Task: estimate the PET-MAD-S 1.6 (machine-learned potential) result for AgCu6(11-20) surface (space group R-3, no. 148) (3.4 Å slab).
Answer: surface energy γ 1.65 J m⁻²

Task: estimate the r2SCAN meta-GGA result for Sc2GeTe4(100) surface (space group I-4m2, no. 119) (5.8 Å slab).
Answer: surface energy γ 0.20 J m⁻²

Task: estimate the HISS result for Fe4ZnGa(100) surface (space group C2/m, no. 12) (7.0 Å slab) (remark: doubtful: it includes the strain energy of another functional's geometry).
Answer: surface energy γ 2.03 J m⁻²

Q: What does PET-OMAD-S (machine-learned potential) give for Ta6Ru5Rh(100) surface (space group C2/m, no. 12) (12.5 Å slab)?
A: The surface energy γ is 3.00 J m⁻².